First-principles data

indium phosphide in F-43m, No. 216, (110) antiphase boundary, after in-plane rigid-body translation from the ideal configuration by r2SCAN (remark: not checked against measurements) -> fault energy per unit area 474 mJ/m²
rhodium metal in Fm-3m, No. 225, CTB on (111), 3% compressive strain normal to the plane, including the work done against the constant normal stress by r2SCAN (remark: not checked against measurements) -> fault energy per unit area 113 mJ/m²
silicon in Fd-3m, No. 227, (111) intrinsic stacking fault, at an electron carrier density ne of 10×10^20 cm^-3 by LDA on r2SCAN geometries (remark: not checked against measurements) -> fault energy per unit area 46.7 mJ/m²
silicon carbide in P6_3mc, No. 186, I1 stacking fault on (0001) by LDA on r2SCAN geometries (remark: not checked against measurements) -> fault energy per unit area -26.2 mJ/m²
aluminum in Fm-3m, No. 225, extrinsic (extra-plane) stacking fault on (111) by r2SCAN (remark: not checked against measurements) -> fault energy per unit area 145 mJ/m², unrelaxed fault energy 146 mJ/m²
aluminum arsenide in F-43m, No. 216, (110) antiphase boundary, after in-plane rigid-body translation from the ideal structure, 3% tensile strain normal to the plane, including work against the constant stress by LDA on r2SCAN geometries (remark: not checked against measurements) -> fault energy per unit area 844 mJ/m²
aluminum nitride in P6_3mc, No. 186, I1 stacking fault on (0001), 2% biaxial compressive strain in the plane by LDA on r2SCAN geometries (remark: not checked against measurements) -> fault energy per unit area 70.4 mJ/m²
gallium arsenide in F-43m, No. 216, (111) intrinsic stacking fault, at an electron carrier density ne of 10×10^20 cm^-3 by r2SCAN (remark: not checked against measurements) -> fault energy per unit area 42.6 mJ/m²